HSE06 ΔSCF on r2SCAN+rVV10 geometries predicts that a surface Hf atom (bonded to 6 O; 2.1 Å below the adsorbate-free surface's top heavy atom) beside the adsorbed product of the step O-H* + (O)2Hf(NMe2)2* → (O)3Hf(NMe2)* + HNMe2 (earlier: Hf(NMe2)4 binds at O-H and loses NMe2 as HNMe2, then the grafted group loses NMe2 as HNMe2 to another O-H) on HfO2(-111) (monoclinic, hydroxylated, 2.3 terminal OH nm⁻² + 2.3 bridging OH nm⁻²) (coverage 0.76 × 10¹⁴ cm⁻²) (remark: its lab check passed, but had no case like this; its calibration, in a metal, may not carry over; the product may have lower forms; less sure for a transition metal in a compound) has a binding energy E_b of the hafnium 4f7/2 level with respect to the vacuum level of the surface without adsorbates (calibrated to one measured line) of 21.30 eV.